Computed values

La5SbP4 [Immm] by MACE-MPA-0 (machine-learned potential) => volume per atom 29.2 Å³/atom
AsP$_{2}$SeY$_{4}$ [P2/m], biaxially strained by +1.5% in the (001) plane by r²SCAN => volume per atom 24.0 Å³/atom
rubidium scandium telluride RbScTe$_{2}$ [R3m] by r²SCAN => volume per atom 34.4 Å³/atom
NbAl intermetallic [P2$_{1}$3] by rSCAN => volume per atom 17.2 Å³/atom
MgAuIn intermetallic [F$\bar{4}$3m] by SOGGA => volume per atom 21.9 Å³/atom
MgCd2HgTe4 [Pm], at 6 GPa by GGA-PBEsol => volume per atom 30.4 Å³/atom
copper bismuth fluoride CuBi$_{2}$F$_{8}$ [C2/m] by SevenNet-l3i5 (machine-learned potential) => volume per atom 14.6 Å³/atom
W$_{2}$MoNi intermetallic [P4/mmm] by r²SCAN => volume per atom 14.5 Å³/atom
tantalum ruthenium vanadium nitride Ta$_{2}$Ru$_{3}$VN$_{6}$ [P$\bar{6}$m2] by LAK => volume per atom 10.8 Å³/atom
SrBa intermetallic [Pm$\bar{3}$m] by MACE-MPA-0 (machine-learned potential) => volume per atom 58.4 Å³/atom
cadmium mercury telluride CdHg$_{3}$Te$_{4}$ [I$\bar{4}$2m] by Stillinger-Weber (force field) => volume per atom 33.8 Å³/atom
SrLaAgAl intermetallic [F$\bar{4}$3m] by LAK => volume per atom 30.4 Å³/atom